Computed values

Compound  Symmetry  Case  Functional  Remark  Result  lab value
(11-20) 2H-gallium(III) arsenide surface  -  10.0 Å thick  PW91  -  calculated band gap 1.10 eV  bulk GaAs (phase not stated): band gap = 1.42 eV (298 K, direct, intrinsic)
ilmenite-type LN  R-3  -  vdW-DF  doubtful: it includes the strain energy of another functional's geometry  enthalpy of formation -2.74 eV per atom  LiNbO3 (R3c): formation enthalpy = -1338 kJ/mol
Sr2MgH6  P-3m1  neutral Li interstitial, calculated in a cell of 27 atoms  SCAN  doubtful  total spin magnetic moment of the cell 0.256 μB; largest atomic spin magnetic moment 0.009 μB  -
Co2Ta3Nb3S12  P321  -  RPBE  doubtful: it includes the strain energy of another functional's geometry  enthalpy of formation -0.87 eV per atom  -
InAl3PAs3  Cm  substitutional Se impurity at the As site (site 6 of 6), 1/18 substitution  PBE  -  calculated largest spacing between adjacent energy levels near the Fermi level 0.685 eV; calculated E_LUMO − E_HOMO 0.000 eV  -
Be3ZnO4  I-42m  neutral vacancy on the Zn sublattice, +0.5% biaxial strain in the (001) plane, 40-atom supercell  PW91  -  total spin magnetic moment of the cell 2 μB; largest atomic spin magnetic moment 0.218 μB  -
Al4SiO8  C2/m  -  rigid-ion Morse (force field)  -  average volume per atom 9.2 Å^3/atom  -
Mg2ZnO3  P-1  neutral vacancy on the Mg sublattice (site 1 of 2), calculated in a cell of 24 atoms  PBEsol  doubtful: the moment doesn't fit the electron count, so bands are partly filled on this k-mesh  calculated largest spacing between adjacent energy levels near the Fermi level 2.683 eV; calculated E_LUMO − E_HOMO 0.000 eV  -